Computed values

Task: estimate the BEEF-vdW result for NaBeAs (P6$_3$/mmc, hexagonal).
Answer: E$_{form}$ -0.38 eV per atom

Q: What does PET-OMAD-S (machine-learned potential) give for Sr$_2$CaSbBrCl$_2$ (P4/mmm, tetragonal)?
A: The Voigt–Reuss–Hill shear modulus is 18.18 GPa, the Hill-averaged Young's modulus is 45.64 GPa, the elastic modulus C$_{11}$ is 68.41 GPa, the elastic modulus C$_{12}$ is 8.26 GPa, the elastic modulus C$_{13}$ is 10.08 GPa and the elastic modulus C$_{33}$ is 88.32 GPa.

Q: What does HSE06 hybrid DFT give for RbMgSbI$_6$ (P312, trigonal) (P = 4 GPa) (remark: without LO-TO splitting)?
A: The ω$_{max}$(Γ) is 248 cm⁻¹.

Task: estimate the GGA-PBEsol result for NaSbTe$_2$ (C2/m, monoclinic) (remark: doubtful: it relaxed to a cell whose proportions differ from the given one's by over 8%).
Answer: average volume per atom 30.9 Å³/atom